DFT results

When a slab model of the orthorhombic Pca21 ZrO$_{2}$ (111) surface (free-standing, 3 cation layers) (c-axis polarization, per 46 Å² cell: 1 extra F⁻ on the positive side, 1 F in place of O on the negative side) is calculated with r²SCAN+rVV10 (remark: not checked against measurements), the average bond length of 4-fold coordinated O at the negative polar surface is 2.19 angstrom and the mean QTAIM charge of O coordinated by 4 cations at the negative-polarization surface is -1.34 e.
We ran r²SCAN on Rh on Si's site in zinc-blende SiGe (F-43m) (an ordered alloy, net spin 1 μB at charge 0 and 0 μB at charge -1) (remark: the same atoms are lower as another defect; such energies were too low in their lab check) and found that its vertical absorption energy for exciting an electron from the defect at charge -1 to the conduction band is 0.28 eV and its vertical emission energy for recombination of a valence band hole with the defect in charge state -1 is 0.49 eV.
When substitutional Sn at the Ni site 2.1 Å below the Al/Ni-terminated NiAl(110) surface is calculated with BEEF-vdW on rescaled rev-vdW-DF2 geometries (remark: the same calculation in rev-vdW-DF2 missed its lab check on pure metals; metastable, as a structure with a displaced host atom lies over 1 eV lower), the substitution energy (Sn taken from solid α-Sn, Ni returned to ferromagnetic solid Ni) is 2.95 eV and the seg. energy (ref. like site at depth 4.2 Å, negative favors this site) is -0.72 eV.
When the gas-phase reaction LiCp → Li + Cp is calculated with a collision-limit estimate on ωB97M(2)//PBE0-D3(BJ) (remark: not checked against measurements), the log₁₀ of the upper-bound high-pressure-limit rate coefficient in s⁻¹ at 200 °C is -21.7, the log₁₀ of the upper-bound high-pressure-limit rate coefficient in s⁻¹ at 300 °C is -14.8 and the log₁₀ of the upper-bound high-pressure-limit rate coefficient in s⁻¹ at 400 °C is -10.0.
We ran RPBE + Boltzmann transport with electron-phonon scattering on Li2AgAl (F-43m) (remark: the same calculation in r2SCAN missed its lab check on Hall coefficients for a constant mean free path) and found that its 295 K ordinary Hall coeff. (low field, − for electrons, + for holes) is 1.09 ×10⁻¹⁰ m³/C and its phonon-limited Hall mobility μ$_{H}$ at 295 K is 15 cm2/V·s.
We ran transition-state theory on optB88-vdW//r²SCAN+rVV10 on the reaction [C5H14NSi]* + Ti(NMe2)4 → NMe2* + [C5H14NSi]Ti(NMe2)3* (Ti(NMe2)4 = tetrakis(dimethylamido)titanium) at a full inhibitor layer of (dimethylamino)trimethylsilane (bound by SiMe3(NMe2) → SiC5H14N* + ½ H2; 1.9 per nm²) on bare ruthenium(0001) (A = 1.57 nm², P = 10 Pa) (remark: not checked against measurements; from a constrained structure, not a true saddle; with estimated vibrations) and found that its log10 of the net rate per site in s⁻¹ at 150 °C, ignoring competing reactions is -23.0, its log10 of the net rate per site in s⁻¹ at 250 °C, ignoring competing reactions is -20.0 and its log10 of the net rate per site in s⁻¹ at 350 °C, ignoring competing reactions is -19.0.
We ran rev-vdW-DF2 on the reaction cyclo[CH2CHCHCHCHCH]* → C6H6* + H* on Rh(111) precovered with 7.9 CO per nm² (1.01 nm² cell) and found that its C-H separation at the saddle point for the dissociating bond is 1.21 angstrom, its imaginary frequency of the transition state (magnitude, rigid slab) is 300 1/cm, its net Bader charge of the adsorbate at the transition state is 0.28 e and its ΔE$_{ZPE}$‡ for the forward reaction is -0.11 eV.
When Co$_{\mathrm{Si}}$ in 4H-silicon carbide (4H polytype, hexagonal silicon site, q = -2, 3 unpaired spins, without phonon-carrier scattering, defect density 1e20 cm⁻³, orientation-averaged) is calculated with HSE06 (partly with r²SCAN force constants) + T-matrix and Boltzmann transport (remark: the same calculation in r2SCAN missed its lab check on dopants that give free carriers; leaves out scattering by the defect's spin or reorientation; from a small supercell, whose images affect the defect strongly), the κ$_{L}$ (300 K, defect mass perturbation only) is 290 W m⁻¹ K⁻¹.